Simulation summary

Q: What does r2SCAN+rVV10 give for ZnBa2SbTe5 [Cmc21]?
A: The second-order elastic constant C11 is 73.4 GPa, the second-order elastic constant C12 is 19.9 GPa, the second-order elastic constant C13 is 34.9 GPa, the second-order elastic constant C22 is 38.6 GPa, the second-order elastic constant C23 is 18.3 GPa and the second-order elastic constant C33 is 50.7 GPa.

Task: estimate the r2SCAN+rVV10 result for Ba4PNI2 [P2/m].
Answer: effective hole mass parallel to b 2.2 m0, mh at 8° to [100] 5.5 m0 and hole effective mass at 8° from the normal to the ab plane 21 m0

Q: What does r2SCAN meta-GGA give for Pd2Y2Si3 [Cmcm]?
A: The reflectance (λ = 450 nm) is 45 %, the reflectance (λ = 550 nm) is 48 %, the reflectance (λ = 633 nm) is 49 % and the reflectance (λ = 650 nm) is 49 %.

Q: What does r2SCAN meta-GGA give for AuTi4C2P [P-6m2]?
A: The average Bader volume per Ti atom is 9.0 Å³, the average Bader volume per Au atom is 24.2 Å³, the average Bader volume per C atom is 13.4 Å³ and the average Bader volume per P atom is 18.9 Å³.

Q: What does r2SCAN meta-GGA give for In2LaGe [P4/mmm]?
A: The bare intraband plasma frequency ħω_p is 6.16 eV, the minimum unscreened plasma energy over polarizations is 6.07 eV, the first (lowest) plasmon energy is 12.88 eV, the plasmonic quality factor −ε1/ε2 at 633 nm is 0.79, the percentage of solar radiation absorbed by an opaque slab is 27 % and the visible transmittance T_vis at a film thickness of 10 nm is 22 %.

Q: What does r2SCAN meta-GGA give for ZnIr2Hf3 [P4/mmm]?
A: The 400–700 nm absorption cross section per volume of a sphere in water in the small-particle limit is 17 μm²/μm³ and the 700–1350 nm absorption cross section per volume of a sphere in water in the small-particle limit is 5.0 μm²/μm³.

Q: What does r2SCAN meta-GGA give for Nb3Mo2Pd [P4/mmm]?
A: The bare intraband plasma frequency ħω_p is 4.41 eV, the minimum unscreened plasma energy over polarizations is 4.29 eV, the first (lowest) plasmon energy is 11.51 eV, the plasmonic quality factor −ε1/ε2 at 633 nm is 0.19, the percentage of solar radiation absorbed by an opaque slab is 35 % and the visible transmittance T_vis at a film thickness of 10 nm is 12 %.

Task: estimate the HSE06 hybrid DFT result for ZnV2O(PO4)2 [Pnma].
Answer: calculated electronic band gap 2.56 eV

Task: estimate the r2SCAN meta-GGA result for Tl2PuTa3O12 [R-3m].
Answer: E(VB) − E(VB−1) in the spin channel of the valence-band maximum 0.08 eV

Q: What does r2SCAN+rVV10 give for AgHgGaBr4 [I-4]?
A: The E_hull is 38 meV per atom, the energy of cohesion is 2.49 eV per atom, the crystal density is 5.69 g cm⁻³ and the E_form (SOC) is -0.635 eV per atom.

Task: estimate the r2SCAN+rVV10 result for CsAgLaBr5 [C2/c].
Answer: Cs 5p orbital occupancy per atom 6.0, DOS-weighted average of E − E_VBM over occupied Cs 5p states -6.94 eV, Ag 4d orbital occupancy per atom 9.9, DOS-weighted average of E − E_VBM over occupied Ag 4d states -1.79 eV, La 5d orbital occupancy per atom 1.6 and La 4f orbital occupancy per atom 0.2

Task: estimate the r2SCAN meta-GGA result for IrRhLa2Ge4 [Amm2].
Answer: shear modulus 43.6 GPa, Young modulus 116 GPa, Poisson's ratio σ 0.32, crystal density 8.63 g cm⁻³, bulk modulus B 109 GPa and A^U 0.27

Q: What does HSE06 hybrid DFT give for Bi3Te2Cl10 [P-1]?
A: The calculated direct band gap is 1.76 eV, the calculated E_gap with SO coupling is 1.78 eV and the calculated Eg^dir (with SOC) is 1.80 eV.

Task: estimate the r2SCAN meta-GGA result for LaTaN3 [Cm].
Answer: valence-band separation Ev1 − Ev2 0.12 eV

Q: What does r2SCAN+rVV10 give for K3CePu2Se6 [C2/m]?
A: The E_form is -1.90 eV per atom.

Task: estimate the r2SCAN meta-GGA result for Mn5Y12C15 [P-62m].
Answer: total magnetic moment per atom 0.08 μ_B/atom

Task: estimate the r2SCAN meta-GGA result for Bi2Ga2In7 [C2/m].
Answer: average Bader volume per In atom 26.3 Å³, average Bader volume per Ga atom 21.9 Å³ and average Bader volume per Bi atom 31.3 Å³

Task: estimate the r2SCAN meta-GGA result for ZnPt2Ca2 [C2/c].
Answer: dNN(Pt–Zn) 2.55 Å and dNN(Ca–Pt) 2.99 Å

Q: What does r2SCAN+rVV10 give for C26H20N2O4S4 [P-1]?
A: The valence-band separation Ev1 − Ev2 is 0.81 eV.

Q: What does r2SCAN meta-GGA give for Ru4CaB4 [P42/n]?
A: The real part ε1 of the complex permittivity for 633 nm light is 8.6 and the imaginary permittivity ε″ at 633 nm is 17.

Q: What does r2SCAN meta-GGA give for LiPuO2 [P21/c]?
A: The E_hull is 39 meV per atom, the energy of cohesion is 5.48 eV per atom, the crystal density is 8.21 g cm⁻³ and the E_form (SOC) is -2.834 eV per atom.

Q: What does r2SCAN+rVV10 give for LaSbTe [Pnma]?
A: The closest Sb–Sb contact distance is 2.90 Å and the dNN(La–Te) is 3.29 Å.

Task: estimate the r2SCAN meta-GGA result for InAu2Sr5 [I4/mcm].
Answer: calculated electronic band gap 0.00 eV

Q: What does r2SCAN shifted to the HSE06 gap give for NpCa2Na3S6 [C2/m]?
A: The n(589 nm, E ⊥ ab) is 2.39, the real part of the refractive index for E ∥ b at 589 nm is 2.51 and the n (E ∥ a, λ = 589 nm) is 2.56.

Q: What does r2SCAN+U+rVV10 give for IrCo2Br8 [P-1]?
A: The total magnetic moment per atom is 0.09 μ_B/atom.

Task: estimate the r2SCAN+rVV10 result for YbBaAsCl [R3m].
Answer: average volume per atom 29.6 Å3/atom

Task: estimate the r2SCAN meta-GGA result for hexagonal terbium trihydride.
Answer: onset of interband transitions 2.07 eV, percentage of solar radiation absorbed by an opaque slab 76 %, visible transmittance T_vis at a film thickness of 10 nm 74 %, hyperbolic bandwidth 0.00 eV and average interband contribution to Im(ε) in the 800–2500 nm range 0.00

Q: What does r2SCAN meta-GGA give for RuScCa2O6 [P21/c]?
A: The B0 is 169 GPa.

Task: estimate the r2SCAN meta-GGA result for AlInY4O [Cmcm].
Answer: yttrium 4d density of states at the Fermi energy per eV per yttrium atom 0.29, indium 5s density of states at the Fermi energy per eV per indium atom 0.011, indium 5p density of states at the Fermi energy per eV per indium atom 0.17, aluminum 3p density of states at the Fermi energy per eV per aluminum atom 0.18 and oxygen 2p density of states at the Fermi energy per eV per oxygen atom 0.015

Task: estimate the r2SCAN+rVV10 result for K2HgBrCl3 [R-3m].
Answer: magnitude of the Cl quadrupole coupling constant 28.0 MHz and highest zero-field quadrupole resonance frequency of the Cl nuclei 14.0 MHz

Task: estimate the r2SCAN meta-GGA result for BeCuCsS2 [Cmme].
Answer: electron mass parallel to the c-axis 0.56 m0, electron effective mass along the b axis 0.56 m0 and electron effective mass along [100] 0.57 m0

Task: estimate the r2SCAN meta-GGA result for RhNiLa [Imma].
Answer: interband contribution to ε2 at 0.5 eV 43, interband contribution to ε2 at 0.75 eV 39, interband contribution to ε2 at 1 eV 41, interband contribution to ε2 at 1.25 eV 45, interband contribution to ε2 at 1.5 eV 37 and interband contribution to ε2 at 2 eV 21